First-principles data

gallium orthoarsenate (GaAsO<sub>4</sub>) (I-4) / PBEsol / mass density 3.530 g cm⁻³ / average nearest-neighbor distance ⟨d<sub>NN</sub>⟩ 1.729 Å / length of lattice vector a 5.109 Å / cell parameter along the c axis 7.519 Å [expt.: GaAsO4 (hexagonal, P3121): density 4.2 g/cm³ (calculated from X-ray cell)]
MgCdZn<sub>5</sub>Te<sub>7</sub> (R3m) / HSE06 / mass density 5.271 g cm⁻³ / average nearest-neighbor distance ⟨d<sub>NN</sub>⟩ 2.688 Å / length of lattice vector a 4.410 Å / cell parameter along the c axis 76.12 Å / ⟨d⟩ from the Te site to its 4 NNs 2.708 Å
KYIn<sub>2</sub>I<sub>6</sub> (R3) / HSE06 / mass density 3.879 g cm⁻³ / average nearest-neighbor distance ⟨d<sub>NN</sub>⟩ 3.169 Å / length of lattice vector a 8.624 Å / cell parameter along the c axis 22.32 Å / average nearest-neighbor distance for iodine atoms 3.038 Å
dititanium carbide (Ti<sub>2</sub>C) (Cmcm) / r²SCAN / mass density 4.540 g cm⁻³ / average nearest-neighbor distance ⟨d<sub>NN</sub>⟩ 2.085 Å / length of lattice vector a 3.042 Å / unit cell dimension b 11.98 Å / cell parameter along the c axis 4.325 Å / ⟨d⟩ from the C site to its 6 NNs 2.119 Å
Sr<sub>2</sub>Ir<sub>3</sub>Cu (R-3m) / PBEsol / mass density 12.34 g cm⁻³ / average nearest-neighbor distance ⟨d<sub>NN</sub>⟩ 2.835 Å / length of lattice vector a 5.379 Å / cell parameter along the c axis 13.13 Å / ⟨d⟩ from the Cu site to its 6 NNs 2.684 Å
WHfTaC<sub>3</sub> (Imm2) / r²SCAN / mass density 14.30 g cm⁻³ / average nearest-neighbor distance ⟨d<sub>NN</sub>⟩ 2.220 Å / length of lattice vector a 3.158 Å / unit cell dimension b 4.484 Å / cell parameter along the c axis 9.498 Å / ⟨d⟩ from the W site to its 6 NNs 2.230 Å
Ca3AlGa2Si2NbO14 (C2) / r²SCAN / mass density 3.920 g cm⁻³ / average nearest-neighbor distance ⟨d<sub>NN</sub>⟩ 1.806 Å / length of lattice vector a 13.99 Å / unit cell dimension b 8.062 Å / cell parameter along the c axis 4.956 Å / interaxial angle β in the conventional cell 90.46 degrees
TaNSe (C2/m) / HSE06 / mass density 7.287 g cm⁻³ / average nearest-neighbor distance ⟨d<sub>NN</sub>⟩ 2.106 Å / length of lattice vector a 13.21 Å / unit cell dimension b 3.836 Å / cell parameter along the c axis 9.886 Å / interaxial angle β in the conventional cell 94.68 degrees
BVO<sub>4</sub> (I4<sub>1</sub>/amd) / r²SCAN / mass density 4.378 g cm⁻³ / average nearest-neighbor distance ⟨d<sub>NN</sub>⟩ 1.537 Å / length of lattice vector a 5.971 Å / cell parameter along the c axis 5.350 Å / ⟨d⟩ from the V site to its 8 NNs 1.976 Å
Li4TeS3 (P1) / r²SCAN / mass density 2.565 g cm⁻³ / average nearest-neighbor distance ⟨d<sub>NN</sub>⟩ 2.388 Å / length of lattice vector a 4.410 Å / unit cell dimension b 5.911 Å / cell parameter along the c axis 6.463 Å / average nearest-neighbor distance for sulfur atoms 2.259 Å
InGaAlSb<sub>3</sub> (Imm2) / r²SCAN / mass density 5.136 g cm⁻³ / average nearest-neighbor distance ⟨d<sub>NN</sub>⟩ 2.700 Å / length of lattice vector a 4.442 Å / unit cell dimension b 4.448 Å / cell parameter along the c axis 18.88 Å / ⟨d⟩ from the Sb site to its 4 NNs 2.724 Å
LiRhF<sub>4</sub> (Cmmm) / r2SCAN+D3(BJ) / mass density 4.696 g cm⁻³ / average nearest-neighbor distance ⟨d<sub>NN</sub>⟩ 1.975 Å / length of lattice vector a 6.428 Å / unit cell dimension b 6.704 Å / cell parameter along the c axis 3.049 Å / ⟨d⟩ from the Li site to its 6 NNs 2.004 Å
ordered Mg<sub>0.25</sub>Cd<sub>0.75</sub>Se<sub>0.25</sub>S<sub>0.75</sub> (Amm2) / HSE06 / mass density 4.348 g cm⁻³ / average nearest-neighbor distance ⟨d<sub>NN</sub>⟩ 2.529 Å / length of lattice vector a 4.172 Å / unit cell dimension b 8.344 Å / cell parameter along the c axis 11.78 Å / mean bond length at the S site for 4-fold coordination 2.534 Å
NaAg<sub>3</sub>TiS<sub>4</sub> (P-43m) / r²SCAN / mass density 3.988 g cm⁻³ / average nearest-neighbor distance ⟨d<sub>NN</sub>⟩ 2.452 Å / length of lattice vector a 6.015 Å / ⟨d⟩ from the Ag site to its 4 NNs 2.524 Å
Zr<sub>2</sub>Ta<sub>2</sub>Pt (I4/mmm) / r²SCAN / mass density 12.91 g cm⁻³ / average nearest-neighbor distance ⟨d<sub>NN</sub>⟩ 2.865 Å / length of lattice vector a 3.384 Å / cell parameter along the c axis 16.61 Å / ⟨d⟩ from the Pt site to its 8 NNs 2.896 Å
LaPt2Al3 (P6/mmm) / r²SCAN / mass density 9.088 g cm⁻³ / average nearest-neighbor distance ⟨d<sub>NN</sub>⟩ 2.730 Å / length of lattice vector a 5.541 Å / cell parameter along the c axis 4.192 Å / ⟨d⟩ from the La site to its 18 NNs 3.382 Å